Computed values

compound; space group; functional; result
monoclinic KCeCO7P; P21; DFT (r2SCAN); "average QTAIM atomic volume of K 20.6 Å^3; average QTAIM atomic volume of Ce 15.9 Å^3; average QTAIM atomic volume of C 3.6 Å^3; average QTAIM atomic volume of P 2.7 Å^3; average QTAIM atomic volume of O 16.2 Å^3"
AcZnIO6; P312; DFT (r2SCAN); "electron occupation of the 5p subshell per iodine atom 1.4; occupied I 5p band center relative to the valence band maximum -6.21 eV; electron occupation of the 2p subshell per oxygen atom 4.9; occupied O 2p band center relative to the valence band maximum -2.47 eV"
monoclinic AlAuAg2F6; C2/m; DFT (r2SCAN); "electron effective mass m_n* (density of states) 1.3 mₑ; 300 K effective density of conduction-band states N_C 3.7e+19 per cm³; ΔE to next CB 3.31 eV; effective mass of holes 3.7 mₑ; hole DOS mass m_dh 6.7 mₑ; effective density of states in the valence band at 300 K 4.4e+20 per cm³"
hexagonal Ir3MgCa2; P63/mmc; DFT (r2SCAN); E_coh (SOC) 4.64 eV/atom
monoclinic NbMnSe4; P2/m; r2SCAN+rVV10; elastic tensor component C46 4.7 GPa
orthorhombic Pt2MoGeSi2; Pmc21; DFT (r2SCAN); resistivity–mean free path product along the worst axis 50.2 ×10⁻¹⁶ Ω m²
CsKO; R3m; r2SCAN+rVV10; "m* of holes parallel to the (001) plane 3.8 mₑ; hole effective mass along the c axis 17 mₑ"
monoclinic PdNiSi2; P21/m; DFT (r2SCAN); elastic tensor component C46 -14.9 GPa
tetragonal Ni3MgSr2Ge4; P-4m2; DFT (r2SCAN); "volume-normalized absorption cross section of a small nanosphere in water (400–700 nm) 28 μm²/μm³; volume-normalized absorption cross section of a small nanosphere in water (700–1350 nm) 6.6 μm²/μm³"
tetragonal InZn2Pd5Ca2; P4/mbm; DFT (r2SCAN); "PDOS(E_F) of calcium 3d orbitals per eV per atom of Ca 0.20; PDOS(E_F) of palladium 4d orbitals per eV per atom of Pd 0.16; PDOS(E_F) of zinc 3d orbitals per eV per atom of Zn 0.006; PDOS(E_F) of indium 5s orbitals per eV per atom of In 0.074; PDOS(E_F) of indium 5p orbitals per eV per atom of In 0.64"
orthorhombic MgGdCsS3; Cmcm; r2SCAN+rVV10; "electron occupation of the 5p subshell per cesium atom 6.0; occupied Cs 5p band center relative to the valence band maximum -7.35 eV; electron occupation of the 5d subshell per gadolinium atom 1.8; electron occupation of the 4f subshell per gadolinium atom 7.1; occupied Gd 4f band center relative to the valence band maximum -3.73 eV; electron occupation of the 3p subshell per sulfur atom 5.1"
tetragonal Al2Cu2Sr; I4/mmm; DFT (r2SCAN); "plasma frequency 6.03 eV; rms Fermi velocity ⟨v_F²⟩^(1/2) 7.39 ×10⁵ m/s; product of electrical resistivity ρ and carrier mean free path λ 10.4 ×10⁻¹⁶ Ω m²; lowest Drude plasma frequency 4.81 eV; Drude plasma energy (maximum over directions) 6.56 eV; ρλ along the most favorable axis 8.81 ×10⁻¹⁶ Ω m²"